Within HSE06, the Lu-Sn pair (Lu_Hf–Sn_Hf) in monoclinic HfO2 [P21/c] (charge +1, spin 1, about C1 symmetry, nucleus: Lu with 7 O at 2.19 to 2.38 Å, part of the defect, 2.23 Å from the atom with the most spin) (remark: the isotropic part lacks core polarization) is found to have an isotropic ¹⁷⁵Lu hyperfine coupling a of 5.19 MHz and an axial ¹⁷⁵Lu hyperfine coupling b (A∥ = a + 2b) of 6.93 MHz.